DFT results

Mg₁₅Hf₄₈FeN₁₆ (#42) / PBEsol (remark: the magnetic order is undecided) / net moment 0.00 μB/atom
La2MgRh4Ge3 (P-4m2), (111) surface / r²SCAN / work function 3.44 eV
Mg₂ZnS₃ (#9), Ag at the Mg position (Ag(Mg)) / the study of a defect (r2SCAN, against HSE06's band edges, with one trapped carrier's self-interaction removed) / defect's formation energy in mid-gap, under the growth that favours it 0.26 eV
AgSn₂As₃(010) surface (#9) / RPBE (remark: relaxed again to a volume 9% larger than its try's) / adsorption energy of O by RPBE 1.139 eV / adsorption energy of OOH by RPBE 3.46 eV / adsorption energy of O less that of OOH by RPBE -2.32 eV
TlTaWO6 (Ima2) / r2SCAN+rVV10 / shear modulus 58 GPa / Young's modulus 147 GPa
Ni₂Si₃ (#194), V in dilute solid solution / r²SCAN / heat of solution of V on Si's site 0.68 eV / heat of solution of V on Si's site at saturation 1.87 eV / change of volume by one atom of V on Si's site 1.1 Å³ / binding energy of V on Si's site with a vacancy 0.02 eV
Ge₄SiSe₆ (#9) / HSE06 / calculated least direct gap 1.81 eV
strontium aluminate (SrAl₂O₄) (#4) / G0W0 from r2SCAN / calculated excess of the least direct gap over the band gap by G0W0, before the exciton 0.10 eV
Sc2Zr3N4 (P-3m1) / r²SCAN / largest atomic moment 0.11 μB / magnetisation 0.00 T / size of the spin polarisation at Fermi level 0.00 % / lead of parallel spins over the best other order -27.3 meV per magnetic atom
L21 Co₂FeGe(110) surface / r²SCAN / adsorption energy of whole NH3 in r2SCAN -0.77 eV
LuCo₃CuB (#191) / r²SCAN / bulk modulus 160 GPa
calcium magnesium pyrophosphate (CaMgP₂O₇) (#2) / r2SCAN+U / calculated least direct gap 6.10 eV
Cu₂ZnSiTe₃S(010) surface (#1) / r²SCAN / surface energy 0.38 J/m2
Li₃NbS₄ (#215) / r²SCAN / net moment 0.00 μB/atom
Sc₃SbTe₂(310) surface (#63) / r2SCAN+rVV10 / work function 4.09 eV
Mg₃Rh₃Ga(010) surface (#65) / r²SCAN / surface energy 1.48 J/m2
silver selenide (Ag₂Se) (#19) / r2SCAN+rVV10 / energy of formation -0.12 eV/atom; vs observed: formation enthalpy = -38 kJ/mol (298 K)
Mg₃WO₆(011̄2) surface (#148) / r²SCAN / surface energy 1.18 J/m2
Cd3ZnS4 (Pmn21), (010) surface / RPBE (remark: on (010), nearest to Cd and S) / barrier to splitting gaseous H2 in RPBE 1.00 eV / transition-state energy for splitting H2 in RPBE 1.00 eV / energy of H2's fragments side by side in RPBE 0.78 eV
RhGeTe4 (C2/m) / r2SCAN+rVV10 / volume 25.5 Å³/atom
CuCd2InS4 (I-42m), (101) surface / r²SCAN / surface energy 0.52 J/m2
ZnGa₂GeN₄ (#121) / r2SCANh / net moment 0.00 μB/atom
MgGeTeO₆ (#163), neutral O-site vacancy (V(O)) / r²SCAN / change of the net moment by a vacancy 0.00 μB
MnPt₄(101) surface (#87) / r²SCAN / surface energy 1.98 J/m2